First-principles data

Formula	Space group	System	Functional	Remark	Result
a single Ta adatom at a close-packed step of Nb(110)	-	-	r2SCAN+rVV10	the slab's magnetism may be an artefact	energy at the step's foot relative to the terrace -1.358 eV
Ga-Zn-O in the amorphous phase (Ga:Zn at. ratio 1:5)	-	O atom (neighbours Ga at 1.91 Å (which has 4 O), Zn at 1.97 Å (4 O), Zn at 2.03 Å (4 O), Zn at 2.03 Å (4 O)), melt-quench model no. 1, without defects, 1 eV smearing, energy calibration from the experimental ZnO peak position	r2SCAN with half a core hole	such values missed their lab check; a learned potential made the glass	onset of the O K-edge absorption (where the cross-section reaches 0.25 Mb) 532.57 eV; centroid of the O K-edge absorption (over 528 to 548 eV) 538.75 eV; peak energy of the O K-edge absorption (the only peak) 537.8 eV
magnesium oxide	-	Fe at the Mg position (Fe_Mg), spin magnetic moments of 5 and 4 μB in charge states +1 and 0, respectively	DD-r2SCAN	the carrier changes its orbital on the way; from an extrapolated curve; such barriers missed their lab check, and real ones can be far lower	classical capture barrier from the configuration-coordinate curves (electron capture at charge +1) 1.93 eV
In-Zn-O in the amorphous phase (In:Zn at. ratio 1:5)	-	O atom (neighbours Zn at 1.91 Å (which has 4 O), Zn at 1.94 Å (4 O), Zn at 2.00 Å (4 O), Zn at 2.01 Å (3 O); 2.55 Å from the defect) at interstitial H (charge -1; as H on metal; nearest metals Zn at 1.7 Å, Zn at 1.8 Å, Zn at 2.2 Å, Zn at 2.7 Å and Zn at 2.7 Å)	HSE06 ΔSCF on r2SCAN geometries	not checked against measurements; a learned potential made the glass; usually not the lowest form at this charge; without the cell's charged background, about 0.2 eV higher per unit of positive charge	core-level O 1s binding-energy shift (relative to its element's mean in the defect-free film) 0.10 eV
monoclinic hafnia	-	Y at the Hf position neighboring a H interstitial (Y_Hf–H_i), charge-state-specific ground-state geometry	HSE06 hybrid DFT	the pair may not be bound; not checked against measurements	lowest principal value of the elastic dipole (positive if it expands the crystal) (charge -2, Fermi level at the valence band top) 6.7 eV; middle principal value of the elastic dipole (positive if it expands the crystal) (charge -2, Fermi level at the valence band top) 11.6 eV; highest principal value of the elastic dipole (positive if it expands the crystal) (charge -2, Fermi level at the valence band top) 18.8 eV
(1-102) surface of α-Al2O3 with 12.3 HF per nm² adsorbed on the clean surface	-	surface area of 1.22 nm² per cell	r2SCAN+rVV10	a rebuilt layer, which a real surface needn't reach	highest occupied level of the slab's upper half (relative to vacuum) -8.05 eV; lowest unoccupied level of the slab's upper half (relative to vacuum) -1.86 eV
free-standing brookite TiO2 nanosheet with (010) faces and 6 cation layers	-	Miller indices referred to a 9.2 × 5.4 × 5.1 Å cell, 2 H2O adsorbed per 47 Å² surface cell on each side	one-shot HSE06 on r2SCAN+rVV10 orbitals and geometries	not checked against measurements; sensitive to the arrangement of H; one-shot gaps come out too wide in this compound; the k-mesh can miss a band edge	electron affinity (mean of both faces) 3.36 eV; calculated band gap (counting any surface states) 4.57 eV
Cu diffusion along the coincidence interface of Ru(0001) with Si-terminated 3C-SiC(111)	-	matched at 4:3 surface cells, rotated by 30°, SiC strained by 1.4% and 1.4%	RPBE	the same calculation in r2SCAN missed its lab check; an idealized interface; metastable, as the host can rebuild around the defect	activation energy including any defect formation (along [2-1-10]) 3.19 eV; activation energy including any defect formation (along [01-10]) 3.19 eV; activation energy in the easiest direction minus the bulk's -1.24 eV; activation energy in the easiest direction minus the bulk's, plus the segregation energy -1.93 eV
(2×2)-O_hcp/Ru(0001) at θ_O = 0.25	-	surface Ru atom (bonded to 9 Ru, and to Cl of the adsorbate; 1.2 Å below the adsorbate-free surface's top heavy atom) beside intact adsorbed SiMeCl3, areal coverage of 0.99 per square nanometer	PBEsol ΔSCF on r2SCAN+rVV10 geometries	its lab check passed, but had no case like this; at best metastable, as a reacted form is lower	core-level Ru 3d5/2 binding energy (from the Fermi level, calibrated to one measured line) 279.64 eV; core-level Ru 3d5/2 binding-energy shift (relative to the substrate's own line) -0.35 eV
a Si dangling bond (backed by two Si and one Ge) near the interface of HfO2/SiO2 on Si0.5Ge0.5(001) strained to Si	-	0.5 Å into the Si0.5Ge0.5 from interface 1, the upper (001) face of Si0.5Ge0.5 against SiO2, total charge 0, reaction: Si-H → bare Si + H in a nearby bond	r2SCAN + transition-state theory with a kT/h prefactor	one path at one site in one model; the same calculation in HSE06 missed its lab check	log10 of the zero-point-corrected forward rate per second (at 125 °C) -17.2; log10 of the zero-point-corrected forward rate per second (at 400 °C) -4.7
Ti(CH3)Cl3 on the Al-terminated (110) surface of Al3Ti precovered with 17.1 H/nm²	-	in-plane cell area 1.4 nm²	rev-vdW-DF2	the search may have missed a lower arrangement of the layer	net Bader charge on the adsorbate -0.34 e; work function change on adsorption 0.31 eV; highest harmonic wavenumber of the adsorbate 3027 cm-1
clean (-111)-oriented monoclinic ZrO2 surface	-	surface Zr atom (bonded to 6 O, and to O of the adsorbate; 0.9 Å below the adsorbate-free surface's top heavy atom; one of 2 alike) beside intact adsorbed CoCp(CO)2, areal coverage of 0.75 per square nanometer	r2SCAN ΔSCF on r2SCAN+rVV10 geometries	its lab check passed, but had no case like this; its calibration, in a metal, may not carry over; less sure, as electrons probably drifted into a level that the hole pulls down; less sure for a transition metal in a compound	core-level Zr 3d5/2 binding energy (from the vacuum level of the adsorbate-free surface, calibrated to one measured line) 186.71 eV
homogeneous gas-phase protolytic reaction between SiF3OCH3 and CH3OH producing SiF2(OCH3)2 and HF	-	-	transition-state theory with Eckart tunneling on PBE0-D3(BJ)//ωB97X-D3(BJ)	the same calculation in ωB97M-V missed its lab check on rates	log10 of the rate constant in cm³ molecule⁻¹ s⁻¹ (100 °C, high-pressure limit) -25.8; log10 of the rate constant in cm³ molecule⁻¹ s⁻¹ (200 °C, high-pressure limit) -23.5; log10 of the rate constant in cm³ molecule⁻¹ s⁻¹ (300 °C, high-pressure limit) -22.0; log10 of the rate constant in cm³ molecule⁻¹ s⁻¹ (400 °C, high-pressure limit) -20.9
bare Pt(111)	-	surface Pt atom (bonded to 9 Pt, and to Cl of the adsorbate; level with the adsorbate-free surface's top heavy atom; one of 4 alike) beside the adsorbed product of the step BCl3 → BCl2* + Cl*, coverage 0.94 per nm²	r2SCAN+rVV10	the program warned about the relaxation's electronic state; the product may have lower forms	shortest bond length Pt-Pt 2.67 Å; longest bond length Pt-Pt 3.02 Å; bond length Pt-Cl (to the adsorbate) 2.47 Å
In-Zn-O in the amorphous phase (In:Zn at. ratio 1:2)	-	O atom (neighbours Zn at 2.00 Å (which has 4 O), In at 2.12 Å (5 O), In at 2.17 Å (5 O), In at 2.42 Å (6 O); 2.68 Å from the defect) at an O vacancy (charge +2; the missing O was bonded to 2 In and 2 Zn; nearest metals Zn at 2.2 Å, Zn at 2.7 Å, In at 2.8 Å, In at 3.0 Å and Zn at 3.1 Å), 1 eV line broadening, absolute energy scale set by the measured peak of ZnO	r2SCAN with half a core hole	not checked against measurements; a learned potential made the glass	peak cross-section of the O K-edge absorption (1st of 3 peaks) 1.03 Mb; peak cross-section of the O K-edge absorption (2nd of 3 peaks) 0.79 Mb; peak cross-section of the O K-edge absorption (3rd of 3 peaks) 0.84 Mb
monoclinic HfO2(001)/amorphous SiO2 stack	-	Si atom (bonded to 3 O at 1.69 to 1.75 Å and 1 Hf at 2.69 Å; 1.4 Å from the defect's centre; 0.6 Å into the amorphous SiO2 from the interface) at an O vacancy (charge -1; spin moment 1 μB; 0.6 Å into the amorphous SiO2 from the interface) in a stack	r2SCAN ΔSCF on HSE06 geometries	atoms' shifts narrowly missed their lab check; one small model of the interface; the mean of any spin-split line; the frozen core made Si's shifts 12% too large in test molecules	core-level Si 2p binding-energy shift (relative to the mean line inside the amorphous SiO2 without the defect) -2.85 eV
clean Rh(111) single-crystal surface	-	ordered monolayer of the amine C10H6F17N (R-NH2 → RNH2*, R = 1H,1H,2H,2H-perfluorodecyl), 2.68 molecules/nm², 1 per cell	optB88-vdW on rev-vdW-DF2 geometries	not checked against measurements	reaction energy per molecule (from the uncoated surface and the gas, negative if favourable) -2.39 eV
tantalum hemicarbide	P-3m1, no. 164	In interstitial (In_i)	r2SCAN meta-GGA	not checked against measurements; it pushes an atom of C off its site	solution energy (against bulk In) 9.07 eV
gas-phase dissociation MoCpH(CO) → MoH(CO) + Cp	-	-	CCSD(T)//ωB97X-D3(BJ)	not checked against measurements; some of this molecule's thresholds have a large triples correction	bond dissociation energy at 0 K 4.25 eV
SiO2-on-Si3N4 structure	-	N atom (bonded to 1 B at 1.50 Å and 2 Si at 1.75 to 1.78 Å; bonded to the added B; 5.2 Å into the amorphous Si3N4 from the interface) at a Si dangling bond (backed by three N) with B in place of the Si (charge 0; 6.6 Å into the amorphous Si3N4 from the interface) in a stack	r2SCAN ΔSCF on HSE06 geometries	atoms' shifts narrowly missed their lab check; one small model of the interface	core-level N 1s binding-energy shift (relative to the same atom without the defect) 0.03 eV
NiSi2	Fm-3m	Re on Si's site, rich limits set by the pure elements or spontaneous vacancies, ignoring other compounds	r2SCAN meta-GGA	not checked against measurements	solution energy (Ni-rich, Re from bulk Re) 1.06 eV; solution energy (Si-rich, Re from bulk Re) 1.23 eV
rutile tin dioxide	P42/mnm, no. 136	Ga at the Sn position neighboring an O monovacancy (Ga_Sn–V_O), Q = +2, S = 1/2, point group ~Cs	PBEsol on HSE06 geometries	-	net spin on all the Ga atoms -0.01 electrons; net spin on all the O atoms 1.03 electrons; net spin on all the Sn atoms -0.03 electrons
interstitial H near the interface of HfO2 on Si(001)	-	0.5 Å into the Si from interface 2, the lower (001) face of Si against HfO2, bonded to 1 O at charge +1, bonded to 2 Hf at charge -1	HSE06 hybrid DFT	one site in one model; one charge is only metastable; its depth differs with its charge; this method missed its lab check	transition level above valence band of amorphous HfO2 (0/-1) 2.32 eV; transition level below conduction band of amorphous HfO2 (0/-1) 3.23 eV
substitutional N on the Si site with added H near the Si4O5N2/Si(001) interface	-	2.1 Å from interface 1 on the Si side	HSE06 hybrid DFT	one site in one model; a metastable level; the passivant doesn't stay bonded at the defect; includes a wider rearrangement of the stack; its depth differs with its charge; this method missed its lab check	transition level above valence band of Si (+2/+1) 0.40 eV
ordered Hf0.5Zr0.5O2	Pc, no. 7	Sr at the Hf position (Sr_Hf), polar orthorhombic phase, Hf and Zr in alternate (001) planes, charge -1, spin 1/2, about C1 symmetry, nucleus: O with 1 O at 2.08 Å, 2 Zr at 2.19 to 2.35 Å and 2 Hf at 2.20 to 2.25 Å, 2.08 Å from the atom with the most spin	PBEsol on HSE06 geometries	this charge is never the stable one	isotropic ¹⁷O hyperfine coupling a -51.8 MHz; axial ¹⁷O hyperfine coupling b (A∥ = a + 2b) -54.5 MHz; quadrupole coupling eQVzz/h of ¹⁷O -4.98 MHz; net spin on the atom (in its Voronoi cell) 0.343 electrons
La-doped HfO2/SiO2 bilayer on the Si(001) substrate	-	Si atom (bonded to 3 O at 1.56 to 1.66 Å and 1 F at 1.66 Å; bonded to the added F; 0.6 Å into the amorphous HfO2 from the SiO2/HfO2 interface nearest the channel's upper face) at an O vacancy with added F (charge +1; at the SiO2/HfO2 interface nearest the channel's upper face) in a stack	HSE06 ΔSCF	atoms' shifts narrowly missed their lab check; one small model of the interface; the frozen core made Si's shifts 12% too large in test molecules; includes this model's interface dipole	core-level Si 2p binding-energy shift (relative to the mean line inside the Si without the defect) 4.35 eV
a-In–Ga–Zn–O with cation ratio In:Ga:Zn = 2:1:2	-	nearest metal to an H on metal at interstitial H (charge -1)	r2SCAN meta-GGA	such values missed their lab check; a learned potential made the glass; some sites include a lasting rearrangement of the glass; most sites probably have a lower form	size of the quadrupole coupling C_Q of ⁷¹Ga (mean over 5 sites where that is Ga) 16.1 MHz; size of the quadrupole coupling C_Q of ⁷¹Ga (lowest of 5 sites where that is Ga) 10.0 MHz; size of the quadrupole coupling C_Q of ⁷¹Ga (highest of 5 sites where that is Ga) 22.7 MHz; scatter (1σ) of the size of the quadrupole coupling C_Q of ⁷¹Ga (over 5 sites where that is Ga) 5.8 MHz
α-cristobalite SiO2(101) with a single-silanol surface concentration of 4.9 × 10¹⁴ cm⁻²	-	reaction O-H* + Ge2H6 → O-GeH3* + GeH4 (first ligand exchange; GeH3 = germyl), in-plane supercell area of 1.63 nm²	HSE06-D3(BJ)//r2SCAN+rVV10 with a CCSD(T) cluster correction	r2SCAN+rVV10 missed its lab check on barriers	activation barrier (from the adsorbed state) 2.14 eV; transition-state energy (relative to the separated reactants) 1.73 eV; reverse barrier (from the adsorbed products) 2.12 eV; overall barrier (largest rise from any state to a later one, desorption included) 2.14 eV
wurtzite BeO	P63mc	B on Be's site next to B on Be's site, charge -2, C1 symmetry, local vibrational mode: the highest of 2, shared by the defect's B and B	HSE06 at r2SCAN's lattice	its lab check passed, but had no case like this	harmonic wavenumber 1437 cm-1
clean GaN(10-10) slab	-	F atom (bonded to Mo; F-Mo 1.82 Å; one of 2 alike) of intact adsorbed MoF6, areal coverage of 1.01 per square nanometer	HSE06 ΔSCF on r2SCAN+rVV10 geometries	not checked against measurements; less sure, as electrons probably drifted into a level that the hole pulls down	core-level F 1s binding-energy shift (relative to F bonded to Mo in gaseous MoF6) -3.17 eV
a-In–Ga–Zn–O with cation ratio In:Ga:Zn = 2:3:1	-	Ga atom (neighbours O at 1.82, 1.84, 1.88 and 2.00 Å; nearest metal Ga at 3.01 Å; 4.82 Å from the defect) at an O vacancy (charge +1; the missing O was bonded to 1 In and 2 Ga; nearest metals Ga at 1.8 Å, In at 2.0 Å, Ga at 2.2 Å, Zn at 3.0 Å and In at 3.2 Å)	HSE06 on r2SCAN geometries	a learned potential made the glass; this form is never the stable one in HSE06	net s spin on the atom (in its PAW sphere) 0.003 electrons; net p spin on the atom (in its PAW sphere) 0.003 electrons; net d spin on the atom (in its PAW sphere) 0.001 electrons
S diffusion along the coincidence interface of Ir(111) with bcc Ta(110)	-	6:5 lattice match, 19.5° rotation, strains of 0.8% and -1.3% in Ta	GGA-PBEsol	the same calculation in r2SCAN missed its lab check; an idealized interface; metastable, as the host can rebuild around the defect; the defect probably lies lower away from the interface	energy of the S interstitial or interstitialcy above the most stable state of S there 0.00 eV